r2SCAN ΔSCF on r2SCAN+rVV10 geometries run on clean Ge(100)-p(2×2) surface with asymmetric dimers, surface Ge atom (bonded to 3 Ge, and to B of the adsorbate; 0.4 Å below the adsorbate-free surface's top heavy atom) beside intact adsorbed BCl3, coverage 0.78 per nm² (remark: its lab check passed, but had no case like this; partly dissociated, with a bond stretched by over 18%; a 3p hole stands in for the 3d one; at best metastable, as a reacted form is lower) finished: Ge 3d5/2 core ionization energy (relative to the vacuum level of the surface with no adsorbate, calibrated using one experimental peak) = 33.70 eV, Ge 3d5/2 core-level shift with respect to the substrate line = -0.10 eV, Ge 3d5/2 core-level shift excluding final-state screening, relative to the same line of the substrate = -0.17 eV, ΔBE_final(Ge 3d5/2) vs. substrate peak = 0.07 eV
PBEsol ΔSCF on r2SCAN+rVV10 geometries run on adsorbate-free (100) surface of Si0.5Ge0.5 with p(2×2)-ordered tilted dimers, surface Ge atom (bonded to 3 Si, and to B of the adsorbate; 0.4 Å below the adsorbate-free surface's top heavy atom) beside reacted BCl3 (split into BCl2 (on Ge) and Cl (on Si)), coverage 0.82 per nm² (remark: its lab check passed, but had no case like this; one random arrangement of the alloy; a 3p hole stands in for the 3d one; other products may be lower) finished: Ge 3d5/2 core ionization energy (relative to the vacuum level of the surface with no adsorbate, calibrated using one experimental peak) = 34.00 eV, Ge 3d5/2 core-level shift with respect to the substrate line = 0.08 eV